Crystal; Symmetry; Theory; E_f [eV/atom]
CaC₂O₂N₂; No. 161; HSE06; -1.3